Calculated properties

We ran DFT-PBEsol on ordered Zr0.8Ti0.2In [#123] and found that its atomic volume is 20.7 Å³/atom.

When Li2Ba2PBi [#187] is calculated with DFT-PBEsol, the hole effective mass mh* harmonically averaged over directions is 0.242 m0, the modulus of rigidity (Hill average) is 25.11 GPa, the Hill-averaged Young's modulus is 60.87 GPa, the single-crystal elastic constant C11 is 72.82 GPa and the single-crystal elastic constant C12 is 19.22 GPa.

When Cs5AgAs2 [#166] is calculated with WC, the atomic volume is 38.4 Å³/atom.

When SrZn5 [#216] is calculated with PET-OMat-S (machine-learned potential), the formation energy per atom is -0.06 eV atom⁻¹.

We ran mBEEF on elemental bismuth-IV (-0.75% biaxial strain parallel to (010)) and found that its density of states within about 0.2 eV of the Fermi energy is 0.520 states/eV per atom.

We ran SevenNet-0+D3(BJ) (machine-learned potential) on K2LaYO4 [#10] and found that its formation energy per atom is -2.83 eV atom⁻¹.

When Sr2Al3GaSe8 [Pm] is calculated with DFT-PBEsol, the formation energy per atom is -1.20 eV atom⁻¹.

We ran WC on CaIn3 [#221] and found that its formation energy per atom is -0.38 eV atom⁻¹.

We ran DFT (LDA) on body-centered cubic sulfur(VI) fluoride (under 8 GPa) and found that its calculated band gap is 6.27 eV.

When SrMn2Al9 [#191] is calculated with PET-OMat-S (machine-learned potential) (remark: doubtful: it relaxed to a cell whose proportions differ from the given one's by over 8%), the K0 is 65 GPa.

We ran DFT (r2SCAN) on Pb2Te3 [#1] and found that its hole effective mass mh* harmonically averaged over directions is 0.366 m0.

We ran DFT-PBEsol on WMo3N4 [C2/m] (-2% uniaxial strain along [001]) and found that its atomic volume is 9.7 Å³/atom.

We ran PET-MAD-S 1.6+D3(BJ) (machine-learned potential) on Li4Sc2Al2Se3S5 [#1] and found that its K0 is 41 GPa.

When FeRh2Se4 [#2] is calculated with PBEsol+DMFT, the calculated band gap is 0.00 eV.

When C8H5NiS5 [#4] (under 3 GPa) is calculated with HSE06+D3(BJ), the magnetization M is 0.05 μ_B/atom.

When AuCu2Mg [#119] is calculated with DFT-PBEsol, the softest optical mode frequency at q = 0 (negative if unstable) is 106.7 cm^-1.